First-principles data

- MoCp(CO)2 adsorbed on Mo(321): rev-vdW-DF2 net QTAIM charge on the adsorbate -2.29 e, work function change upon adsorption at one adsorbate per 1.67 nm² -0.35 eV, ω_max of the adsorbate (harmonic) 3156 cm^-1
- Ru(PhEt) adsorbed on Ru(10-11), PhEt: ethylbenzene: rev-vdW-DF2 net QTAIM charge on the adsorbate 0.18 e, work function change upon adsorption at one adsorbate per 0.93 nm² -1.34 eV, ω_max of the adsorbate (harmonic) 3107 cm^-1